Computed values

Compound & Space group & Method & Cell volume per atom [Å³/atom] \\
\hline
Y4Co4Ga & C2/m & LDA & 17.6 \\